| Crystal | System | Theory | Remark | WBI(Ga–P_leaving) | Charge of the central Ga in Knizia's intrinsic atomic orbital scheme [e] | IAO partial charge of the leaving phosphorus atom [e] |
|---|---|---|---|---|---|---|
| third first-order saddle point in the H<sub>2</sub>O<sub>2</sub>-driven aqueous oxidation of the Ga-P bond of the GaP cluster model Ga(OH)<sub>2</sub>(H<sub>2</sub>O)-PH<sub>2</sub> | 1 further explicit water, etchant at 1 mol/L, multistep oxidation; at this point: P-O forms, Ga-P breaks, O-O breaks and H transfer | ωB97M-V/SMD//B3LYP-D4 | probably too high, as this functional overestimates saddles with a long O-O bond | 0.21 | 1.31 | 0.38 |